| Compound | Case | Theory | Remark | Isotropic ¹⁴N hyperfine coupling a [MHz] | Axial ¹⁴N hyperfine coupling b (A∥ = a + 2b) [MHz] |
|---|---|---|---|---|---|
| aluminium nitride | Ge–B complex (Ge<sub>Al</sub>–B<sub>Al</sub>), charge 0, spin 1/2, about C1 symmetry, nucleus: N with 1 B at 1.58 Å, 2 Al at 1.93 to 1.95 Å and 1 Ge at 2.08 Å, 2.08 Å from the atom with the most spin | r2SCAN on HSE06 geometries | this charge is never the stable one; in a test radical the isotropic part was over 25% off the all-electron value | 101 | 10.7 |